First-principles data

DFT (r2SCAN) predicts that GaY2La [P4/mmm] has a unscreened plasma energy of free electrons of 3.40 eV, a least unscreened plasma energy over polarisations of 1.33 eV, a lowest plasmon of 12.58 eV, a plasmonic quality −ε1/ε2 at 633 nm of 0.06, a sunlight absorbed by an opaque piece of 42 % and a daylight through a 10 nm film of 22 %. DFT (r2SCAN) predicts that AlMoSi [P3212] has a unscreened plasma energy of free electrons of 2.95 eV, a least unscreened plasma energy over polarisations of 2.40 eV, a lowest plasmon of 20.52 eV, a sunlight absorbed by an opaque piece of 55 %, a daylight through a 10 nm film of 29 % and a width of hyperbolic range of 0.01 eV. DFT (r2SCAN) predicts that HfZr2Pd9 [P4/mmm] has a unscreened plasma energy of free electrons of 2.35 eV, a least unscreened plasma energy over polarisations of 2.03 eV, a lowest plasmon of 9.54 eV, a sunlight absorbed by an opaque piece of 44 %, a daylight through a 10 nm film of 8 % and a width of hyperbolic range of 0.00 eV. DFT (r2SCAN) predicts that AuV2N [R-3m] has a unscreened plasma energy of free electrons of 3.63 eV, a least unscreened plasma energy over polarisations of 2.83 eV, a lowest plasmon of 13.22 eV, a sunlight absorbed by an opaque piece of 40 %, a daylight through a 10 nm film of 17 % and a width of hyperbolic range of 0.00 eV. DFT (r2SCAN) gives Au3Al2 [Pnma] a unscreened plasma energy of free electrons of 4.57 eV, a least unscreened plasma energy over polarisations of 4.31 eV, a plasmonic quality −ε1/ε2 at 633 nm of 0.62, a sunlight absorbed by an opaque piece of 29 %, a daylight through a 10 nm film of 19 % and a width of hyperbolic range of 0.00 eV. DFT (r2SCAN) predicts that In5Sc4Sr [P4/mmm] has a unscreened plasma energy of free electrons of 3.06 eV, a least unscreened plasma energy over polarisations of 1.84 eV, a lowest plasmon of 12.16 eV, a plasmonic quality −ε1/ε2 at 633 nm of 0.11, a sunlight absorbed by an opaque piece of 42 % and a daylight through a 10 nm film of 24 %. r²SCAN+rVV10 predicts that BiLa6Se5 [C2/m] has a unscreened plasma energy of free electrons of 3.51 eV, a least unscreened plasma energy over polarisations of 3.30 eV, a lowest plasmon of 11.27 eV, a sunlight absorbed by an opaque piece of 53 %, a daylight through a 10 nm film of 64 % and a width of hyperbolic range of 0.00 eV. DFT (r2SCAN) gives In5AgBa [P4/mmm] a unscreened plasma energy of free electrons of 5.47 eV, a least unscreened plasma energy over polarisations of 4.65 eV, a lowest plasmon of 10.96 eV, a plasmonic quality −ε1/ε2 at 633 nm of 1.1, a sunlight absorbed by an opaque piece of 24 % and a daylight through a 10 nm film of 24 %. DFT (r2SCAN) predicts that Ga4Pd6La [P-6m2] has a unscreened plasma energy of free electrons of 3.89 eV, a least unscreened plasma energy over polarisations of 3.54 eV, a lowest plasmon of 11.96 eV, a plasmonic quality −ε1/ε2 at 633 nm of 0.13, a sunlight absorbed by an opaque piece of 40 % and a daylight through a 10 nm film of 26 %. DFT (r2SCAN) gives AlAu4 [Cmmm] a unscreened plasma energy of free electrons of 7.43 eV, a least unscreened plasma energy over polarisations of 7.23 eV, a plasmonic quality −ε1/ε2 at 633 nm of 1.6, a sunlight absorbed by an opaque piece of 21 %, a daylight through a 10 nm film of 33 % and a width of hyperbolic range of 0.00 eV. DFT (r2SCAN) gives Pd2SmGe [Pnma] a unscreened plasma energy of free electrons of 2.29 eV, a least unscreened plasma energy over polarisations of 1.75 eV, a lowest plasmon of 13.12 eV, a sunlight absorbed by an opaque piece of 46 %, a daylight through a 10 nm film of 24 % and a width of hyperbolic range of 0.00 eV. DFT (r2SCAN) predicts that Sn12AgCa3 [P4/mmm] has a unscreened plasma energy of free electrons of 5.03 eV, a least unscreened plasma energy over polarisations of 4.81 eV, a lowest plasmon of 12.74 eV, a plasmonic quality −ε1/ε2 at 633 nm of 1.7, a sunlight absorbed by an opaque piece of 17 % and a daylight through a 10 nm film of 18 %.